Relaxed structures from a DFT study of Ge on Si's site next to a vacancy of C in SiC (P63mc)

They can include metastable forms and reference structures, such as a clean host or a free molecule. Learned potentials proposed many of the starting structures, and made any amorphous part.

A periodic cell (C79GeSi79), relaxed in HSE06:
159
Lattice="-6.1558 10.6622 0 7.6948 -2.6655 -10.0772 -12.3116 -5.3311 0" pbc="T T T"
Si -0.048 -5.3 -10.076
Si -7.68 -2.65 -10.076
Si -4.62 -2.656 -10.076
Si 1.527 -2.657 -10.07
Si 4.58 -2.715 -10.066
Si 6.143 -0.012 -10.076
Si -6.134 0.058 -10.068
Si -7.717 2.673 -10.075
Si -4.638 2.873 -9.98
Si -3.262 5.245 -9.979
C -1.596 2.7 -8.294
C -6.16 -5.332 -8.187
C -3.084 -5.33 -8.189
C -7.694 -2.662 -8.187
C -4.62 -2.663 -8.187
C -1.547 -2.656 -8.19
C 1.53 -2.654 -8.18
C 4.606 -2.669 -8.179
C -9.238 0.001 -8.19
C -6.155 0.009 -8.183
C -3.082 0.012 -8.191
C -0.009 0.01 -8.201
C 3.077 0.002 -8.187
C -10.782 2.663 -8.187
C -7.705 2.664 -8.19
C 1.533 2.67 -8.202
C -6.165 5.344 -8.187
C -0.01 5.327 -8.192
C -4.65 2.683 -8.123
C -3.106 5.357 -8.121
Si -4.623 -6.221 -7.557
Si -6.156 -3.554 -7.552
Si -3.082 -3.551 -7.558
Si -0.009 -3.544 -7.553
Si -7.695 -0.885 -7.558
Si -4.617 -0.887 -7.553
Si -1.546 -0.88 -7.562
Si 1.533 -0.876 -7.556
Si 4.617 -0.888 -7.55
Si -9.242 1.778 -7.558
Si -3.096 1.789 -7.57
Si -0.025 1.794 -7.606
Si 3.075 1.78 -7.56
Si -7.694 4.44 -7.569
Si 1.533 4.445 -7.563
Si -1.558 4.453 -7.571
Si -0.009 7.105 -7.556
Si -6.172 1.775 -7.539
Si -4.636 4.457 -7.511
Si -3.088 7.128 -7.53
C -7.686 -6.213 -5.651
C -9.236 -3.551 -5.666
C -6.153 -3.556 -5.655
C -3.072 -3.561 -5.665
C -10.773 -0.887 -5.669
C -7.693 -0.89 -5.663
C -4.612 -0.9 -5.654
C -1.539 -0.888 -5.668
C 1.538 -0.88 -5.662
C -12.314 1.776 -5.661
C -9.233 1.776 -5.663
C -6.153 1.763 -5.652
C -3.073 1.775 -5.669
C -0.014 1.787 -5.696
C -10.766 4.441 -5.663
C -7.667 4.426 -5.691
C -1.539 4.438 -5.671
C -6.154 7.11 -5.658
C -4.613 4.445 -5.635
C -3.076 7.123 -5.639
Si -0.004 0.008 -5.05
Si 1.532 2.667 -5.052
Si -9.201 5.311 -5.079
Si -9.231 -5.326 -5.036
Si -6.138 -5.325 -5.019
Si -7.695 -2.666 -5.037
Si -4.61 -2.684 -5.021
Si -1.539 -2.665 -5.041
Si -9.233 -0.001 -5.041
Si -6.151 -0.012 -5.033
Si -3.076 -0.006 -5.035
Si -13.843 2.674 -5.022
Si -10.773 2.665 -5.04
Si -7.684 2.655 -5.047
Si -4.614 2.66 -5.036
Si -1.542 2.666 -5.041
Si -6.147 5.329 -5.04
Si -3.071 5.337 -5.032
Si 0 5.329 -5.042
Si -4.618 8.005 -5.03
C -10.778 -2.667 -3.159
C -12.306 0 -3.151
C -9.232 -0.001 -3.152
C -0.001 0.002 -3.157
C -7.661 2.633 -3.162
C -10.767 2.668 -3.152
C -1.535 2.66 -3.15
C -9.094 5.251 -3.24
C -6.11 5.32 -3.157
C -7.691 7.992 -3.152
C -9.231 -5.326 -3.147
C -7.695 -2.666 -3.148
C -4.605 -2.662 -3.122
C -6.146 -0.019 -3.146
C -3.072 -0.013 -3.139
C -13.837 2.672 -3.13
C -4.601 2.652 -3.147
C -12.314 5.322 -3.12
C -3.056 5.332 -3.144
C -4.612 8.001 -3.143
Si -9.191 3.513 -2.561
Si -7.637 6.205 -2.559
Si -10.776 -4.442 -2.521
Si -7.691 -4.437 -2.508
Si -12.313 -1.777 -2.521
Si -9.24 -1.777 -2.523
Si -6.154 -1.791 -2.508
Si -3.083 -1.796 -2.497
Si -13.837 0.896 -2.512
Si -10.77 0.893 -2.521
Si -7.682 0.87 -2.522
Si -4.611 0.875 -2.515
Si -1.542 0.881 -2.516
Si -6.136 3.542 -2.526
Si -15.383 3.561 -2.515
Si -12.298 3.572 -2.494
Si -3.069 3.552 -2.518
Si -4.592 6.22 -2.521
Si -6.157 8.886 -2.521
Ge -10.61 6.127 -2.402
C -9.217 3.532 -0.664
C -7.659 6.216 -0.663
C -10.796 -4.439 -0.625
C -12.33 -1.776 -0.624
C -9.271 -1.755 -0.627
C -6.21 -1.755 -0.62
C -13.834 0.927 -0.618
C -10.786 0.914 -0.625
C -7.701 0.89 -0.627
C -4.623 0.879 -0.619
C -1.568 0.86 -0.62
C -6.145 3.548 -0.63
C -15.391 3.567 -0.621
C -3.074 3.561 -0.623
C -12.268 3.682 -0.598
C -4.603 6.224 -0.627
C -13.904 6.26 -0.619
C -9.315 8.784 -0.599
C -6.174 8.882 -0.625
Si -9.212 5.322 -0.164
Si -10.794 -2.661 -0.001
Si -9.249 0.019 -0.003
Si -0.017 -0.006 0.001
Si -10.773 2.699 -0.003
Si -7.684 2.662 -0.011
Si -4.609 2.662 0
Si -6.136 5.324 -0.012
Si -7.717 7.979 -0.004
Si -4.62 8 -0.002

A periodic cell (C79GeSi79, charge -1, net moment 1 μB), relaxed in HSE06:
159
Lattice="-6.1558 10.6622 0 7.6948 -2.6655 -10.0772 -12.3116 -5.3311 0" pbc="T T T"
Si -6.164 0 -10.068
Si -7.699 2.658 -10.069
Si 3.075 5.329 -10.074
Si -4.614 2.667 -10.045
C -6.15 -5.326 -8.2
C -3.069 -5.327 -8.201
C -7.696 -2.666 -8.194
C -4.609 -2.658 -8.201
C -1.535 -2.663 -8.199
C 1.541 -2.665 -8.194
C 4.62 -2.662 -8.192
C -9.235 -0.001 -8.181
C -6.165 -0.002 -8.179
C -3.072 0.006 -8.191
C 0.002 0.002 -8.193
C 3.081 0.001 -8.193
C -10.774 2.666 -8.194
C -7.701 2.659 -8.18
C -4.617 2.666 -8.16
C -1.532 2.666 -8.183
C 1.541 2.665 -8.187
C -6.149 5.332 -8.193
C -3.075 5.338 -8.185
C 0.001 5.334 -8.188
Si -4.609 -6.215 -7.571
Si -3.073 -3.551 -7.566
Si 0.002 -3.555 -7.564
Si -6.148 -3.548 -7.571
Si -4.614 -0.88 -7.565
Si -1.537 -0.886 -7.563
Si 1.542 -0.889 -7.562
Si 4.625 -0.883 -7.555
Si -3.072 1.781 -7.552
Si 0.003 1.777 -7.557
Si 3.082 1.775 -7.557
Si -7.687 4.441 -7.566
Si -4.612 4.447 -7.552
Si -1.538 4.445 -7.558
Si 1.538 4.442 -7.555
Si -3.076 7.112 -7.558
Si 0 7.113 -7.557
Si -7.697 -0.895 -7.546
Si -9.241 1.778 -7.546
Si -6.159 1.776 -7.547
C -7.68 -6.21 -5.665
C -9.227 -3.561 -5.663
C -6.137 -3.529 -5.694
C -3.071 -3.549 -5.672
C -10.773 -0.889 -5.66
C -4.609 -0.869 -5.678
C -1.535 -0.886 -5.667
C 1.541 -0.891 -5.668
C -12.314 1.787 -5.662
C -6.16 1.775 -5.655
C -3.07 1.784 -5.658
C 0.006 1.777 -5.661
C -10.744 4.449 -5.693
C -7.677 4.439 -5.678
C -4.61 4.445 -5.659
C -1.534 4.449 -5.662
C -6.155 7.108 -5.669
C -3.078 7.113 -5.664
C -7.698 -0.901 -5.648
C -9.247 1.781 -5.648
Si -4.606 -2.641 -5.054
Si -9.209 5.329 -5.054
Si -9.225 -5.339 -5.036
Si -6.099 -5.295 -5.016
Si -10.764 -2.669 -5.04
Si -7.676 -2.695 -5.029
Si -1.536 -2.663 -5.042
Si -12.309 0.01 -5.04
Si -9.235 0 -5.032
Si -6.157 -0.004 -5.037
Si -3.072 0.008 -5.039
Si 0.004 0 -5.039
Si -13.853 2.678 -5.034
Si -10.789 2.698 -5.029
Si -7.7 2.667 -5.037
Si -4.617 2.666 -5.039
Si -1.532 2.672 -5.038
Si -6.149 5.331 -5.04
Si -3.074 5.336 -5.038
Si -4.619 7.995 -5.042
C -9.274 -5.362 -3.154
C -10.764 -2.672 -3.152
C -4.589 -2.575 -3.185
C -12.31 0.013 -3.152
C -3.067 0.019 -3.151
C -0.006 0.001 -3.15
C -13.896 2.644 -3.153
C -1.528 2.677 -3.15
C -9.144 5.313 -3.185
C -6.141 5.328 -3.152
C -7.691 8.002 -3.154
C -4.641 7.981 -3.153
C -7.637 -2.789 -3.143
C -9.239 -0.003 -3.146
C -6.167 -0.009 -3.149
C -7.708 2.66 -3.149
C -4.622 2.66 -3.15
C -10.85 2.779 -3.143
C -3.077 5.324 -3.149
Ge -10.85 6.177 -2.643
Si -7.634 -4.7 -2.477
Si -10.774 -4.449 -2.521
Si -12.298 -1.766 -2.522
Si -9.203 -1.825 -2.522
Si -6.145 -1.8 -2.529
Si -3.068 -1.763 -2.524
Si -13.855 0.89 -2.52
Si -10.798 0.941 -2.522
Si -7.698 0.886 -2.524
Si -4.62 0.881 -2.523
Si -1.535 0.899 -2.523
Si -15.424 3.533 -2.526
Si -9.248 3.576 -2.528
Si -6.164 3.553 -2.523
Si -3.079 3.552 -2.522
Si -12.504 3.731 -2.473
Si -7.68 6.224 -2.524
Si -4.616 6.211 -2.521
Si -6.163 8.885 -2.522
C -10.773 -4.445 -0.626
C -12.305 -1.772 -0.629
C -9.225 -1.782 -0.631
C -6.151 -1.783 -0.631
C -13.853 0.889 -0.625
C -10.772 0.899 -0.631
C -7.693 0.89 -0.628
C -4.617 0.887 -0.627
C -1.537 0.892 -0.628
C -15.399 3.548 -0.625
C -12.327 3.555 -0.585
C -9.236 3.562 -0.63
C -6.157 3.554 -0.627
C -3.078 3.553 -0.628
C -13.857 6.205 -0.587
C -10.775 6.219 -0.576
C -7.692 6.222 -0.627
C -4.618 6.218 -0.625
C -9.231 8.888 -0.628
C -6.157 8.885 -0.625
Si -10.765 -2.666 -0.009
Si -7.689 -2.676 -0.009
Si -12.308 0.007 -0.008
Si -9.232 0.001 -0.015
Si -6.155 -0.006 -0.008
Si -3.076 0 -0.003
Si 0 0 -0.004
Si -10.778 2.676 -0.007
Si -7.7 2.669 -0.007
Si -4.617 2.665 -0.004
Si -1.535 2.669 -0.007
Si -9.238 5.34 -0.004
Si -6.158 5.331 -0.002
Si -3.079 5.331 -0.003
Si -10.768 7.989 -0.004
Si -7.697 7.997 -0.003

A periodic cell (C79GeSi79, charge -1, net moment 1 μB), relaxed in HSE06:
159
Lattice="-6.1558 10.6622 0 7.6948 -2.6655 -10.0772 -12.3116 -5.3311 0" pbc="T T T"
Si -6.137 -5.354 -10.051
Si -4.614 -2.671 -10.072
Si -1.534 2.663 -10.075
Si -3.069 5.333 -10.074
Si 0.012 5.327 -10.072
Si 4.655 -2.676 -10.049
Si -10.574 2.54 -9.969
C -6.219 -5.286 -8.188
C -3.038 -5.297 -8.209
C -7.702 -2.652 -8.189
C -4.623 -2.659 -8.184
C -1.539 -2.652 -8.19
C 1.537 -2.662 -8.19
C 4.607 -2.659 -8.17
C -9.246 -0.021 -8.219
C -6.162 0.006 -8.192
C -3.084 0.002 -8.187
C -0.006 0.003 -8.191
C 3.061 0.006 -8.189
C -7.693 2.687 -8.216
C -4.622 2.667 -8.188
C -1.546 2.661 -8.186
C 1.531 2.663 -8.194
C -6.147 5.34 -8.195
C -3.077 5.333 -8.185
C -0.01 5.331 -8.185
Si -9.371 1.842 -7.828
Si -3.082 -3.554 -7.561
Si -6.166 -3.544 -7.551
Si -0.003 -3.548 -7.563
Si -7.711 -0.872 -7.568
Si -4.624 -0.884 -7.555
Si -1.543 -0.883 -7.558
Si 1.531 -0.885 -7.56
Si 4.602 -0.877 -7.554
Si -6.179 1.785 -7.568
Si -3.085 1.777 -7.555
Si -0.005 1.778 -7.559
Si 3.073 1.784 -7.562
Si -4.619 4.446 -7.561
Si -1.539 4.443 -7.554
Si 1.53 4.447 -7.573
Si -7.698 4.456 -7.577
Si -3.078 7.11 -7.552
Ge -4.659 -6.34 -7.531
Si 0.008 7.134 -7.507
C -9.304 1.817 -5.784
C -7.698 -6.214 -5.658
C -9.239 -3.547 -5.666
C -6.166 -3.536 -5.657
C -3.084 -3.546 -5.665
C -10.787 -0.885 -5.678
C -7.708 -0.869 -5.673
C -4.619 -0.879 -5.655
C -1.541 -0.884 -5.661
C 1.536 -0.887 -5.664
C -6.175 1.784 -5.674
C -3.085 1.777 -5.657
C -0.004 1.776 -5.663
C -4.623 4.444 -5.665
C -1.544 4.433 -5.656
C -7.707 4.457 -5.678
C -6.161 7.111 -5.667
C -3.087 7.106 -5.661
C -12.342 1.774 -5.617
C -10.789 4.477 -5.553
Si -9.26 0.04 -5.096
Si -7.741 2.672 -5.1
Si -6.167 -5.31 -5.017
Si -4.621 -2.66 -5.038
Si -1.546 -2.665 -5.044
Si -7.704 -2.647 -5.045
Si -6.166 0.01 -5.045
Si -3.075 0.004 -5.025
Si -0.001 0.001 -5.036
Si 3.077 0.005 -5.042
Si -10.794 2.68 -5.035
Si -4.631 2.666 -5.044
Si -1.542 2.656 -5.025
Si 1.534 2.675 -5.046
Si -9.242 5.345 -5.026
Si -6.166 5.332 -5.048
Si -3.081 5.328 -5.04
Si -0.01 5.329 -5.031
Si -4.62 7.995 -5.043
Si -1.554 8 -5.028
C -9.228 -5.329 -3.156
C -10.773 -2.659 -3.16
C -7.696 -2.655 -3.156
C -9.239 0.019 -3.184
C -6.153 0.006 -3.153
C -7.712 2.665 -3.185
C -4.618 2.662 -3.154
C -6.158 5.328 -3.158
C -3.073 5.32 -3.153
C -7.697 7.994 -3.158
C -4.611 7.987 -3.159
C -4.615 -2.662 -3.147
C -12.312 -0.007 -3.142
C -3.059 0.002 -3.125
C 0.015 -0.009 -3.149
C -1.532 2.644 -3.126
C -13.856 2.668 -3.141
C -10.777 2.664 -3.14
C -12.321 5.342 -3.132
C -9.226 5.338 -3.136
Si -10.761 -4.437 -2.527
Si -7.695 -4.432 -2.517
Si -12.309 -1.781 -2.508
Si -9.234 -1.761 -2.537
Si -6.154 -1.771 -2.522
Si -3.072 -1.779 -2.51
Si -13.85 0.886 -2.517
Si -10.774 0.891 -2.519
Si -7.699 0.895 -2.537
Si -4.608 0.887 -2.512
Si -1.499 0.864 -2.461
Si -6.165 3.548 -2.537
Si -3.074 3.542 -2.515
Si -15.391 3.556 -2.519
Si -12.314 3.558 -2.516
Si -9.238 3.555 -2.523
Si -10.771 6.222 -2.514
Si -7.691 6.221 -2.513
Si -4.613 6.207 -2.528
Si -6.151 8.87 -2.53
C -10.722 -4.427 -0.656
C -6.14 8.826 -0.664
C -12.305 -1.783 -0.615
C -9.224 -1.764 -0.64
C -6.146 -1.773 -0.627
C -13.847 0.884 -0.623
C -10.77 0.887 -0.623
C -7.688 0.891 -0.635
C -4.591 0.882 -0.618
C -6.156 3.545 -0.636
C -3.064 3.531 -0.625
C -15.388 3.553 -0.627
C -12.31 3.555 -0.621
C -9.233 3.552 -0.625
C -13.829 6.23 -0.631
C -10.764 6.221 -0.62
C -7.689 6.214 -0.619
C -4.603 6.187 -0.64
C -9.222 8.88 -0.617
C -1.445 0.833 -0.519
Si -10.758 -2.665 -0.002
Si -7.688 -2.657 -0.007
Si -9.228 0.004 -0.002
Si -6.144 0.003 -0.003
Si -13.851 2.664 -0.002
Si -10.773 2.664 -0.001
Si -7.694 2.664 -0.004
Si -4.612 2.66 -0.001
Si -15.364 5.344 -0.015
Si -12.304 5.335 0
Si -6.152 5.322 -0.006
Si -3.068 5.313 0
Si -4.61 7.96 -0.019
